Calculated properties

Task: estimate the CCSD(T)//ωB97X-D3(BJ) result for the gas-phase dissociation Ti(NMe2)(OH) → Ti(OH) + NMe2 (remark: not checked against measurements; a ground state's spin is unsure).
Answer: 0 K bond dissociation energy 3.90 eV

Task: estimate the transition-state theory on r2SCAN+rVV10 result for trichloro(cyclopentadienyl)hafnium adsorbed on a full inhibitor layer of aniline (bound by aniline → C6H6N* + ½ H2; 2.0 per nm²) on bare W(110) (1.48 nm² cell, gas at 10 Pa) (remark: not checked against measurements; the adsorbed precursor has a lower state, perhaps behind a barrier; with estimated vibrations).
Answer: log10 of the fractional coverage of physisorbed or chemisorbed intact molecules in equilibrium with the gas at 250 °C, not counting reactions -4.9

Q: What does transition-state theory on HSE06-D3(BJ)//r2SCAN+rVV10 give for the reaction Mo(CO)6 → MoC6O6(NH2)* (in which the surface's Si-N bond parts, with what it took from the surface in brackets) at a full inhibitor layer of methanesulfonic acid (bound by MeSO3H + NH2* → CH3SO3* + NH3; 3.4 per nm²), less one molecule per cell, on amorphous Si3N4 surface with 4.3 NH2 nm⁻² and 4.3 NH nm⁻² (supercell area 1.16 nm², p_gas = 10 Pa) (remark: not checked against measurements; its edge-sharing tetrahedra may be unusually reactive; one patch of a glass that a learned potential made; the product can fall back, so it assumes a further step that takes 1 s; the slab has a lower form; with estimated vibrations)?
A: The log10 of the site-normalised net rate (s⁻¹) at 150 °C, parallel reactions not considered is -16.5, the log10 of the site-normalised net rate (s⁻¹) at 250 °C, parallel reactions not considered is -15.1 and the log10 of the site-normalised net rate (s⁻¹) at 350 °C, parallel reactions not considered is -14.8.

Task: estimate the optB88-vdW//rev-vdW-DF2 result for the loss of one F atom from adsorbed Al(CH3)2F to the Mo(110) surface, leaving Al(CH3)2* and F* (remark: the same calculation in rev-vdW-DF2 missed its lab check; a pose with a barely broken bond is lower).
Answer: Ea from the adsorbed reactant 0.56 eV

Q: What does DD-RSH-CAM give for a Ru interstitial (Ru(i)) in 3R-MoS2 (remark: a lower state may be missing; a charge may not be stable; this method missed its lab check on levels)?
A: The 300 K emission peak width (FWHM) for capture of a CBM electron by the +1 charge state is 0.16 eV.

Q: What does r²SCAN give for oxygen vacancy in amorphous In–Ga–Zn–O (In:Ga:Zn = 1:2:1) (171-atom supercell, sample 7) (remark: a learned potential made the glass; not checked against measurements)?
A: The activation energy for long-range migration out of the deepest trap site, charge +2 is 1.80 eV.

Q: What does r2SCAN molecular dynamics give for a recoiling Al atom in Al2O3 (corundum phase, site bonded to 6 oxygen atoms, 190-atom box at 0 K, knock-on in the [1 -0.12 -0.88 -0.05] direction, 38° from head-on with a bonded neighbor, initial line of flight missing the aluminum atom 2.7 Å ahead by 0.8 Å) (remark: not checked against measurements)?
A: The stored energy E_stored of the relaxed displacement damage from a primary knock-on atom of 81 eV is 11.68 eV and the stored energy E_stored of the relaxed displacement damage from a primary knock-on atom of 88.7 eV is 11.49 eV.

Task: estimate the harmonic transition-state theory on r2SCAN+rVV10//rev-vdW-DF2 result for CHCHO* dissociation into HCO* and CH* on Ru(10-11) (remark: the same calculation in rev-vdW-DF2 missed its lab check on barriers).
Answer: log10 kf(200 °C) in s⁻¹ 6.6, log10 kf(300 °C) in s⁻¹ 7.8, log10 kf(400 °C) in s⁻¹ 8.7 and log10(k_rev/s⁻¹) at 300 °C, per site at unit coverages -1.6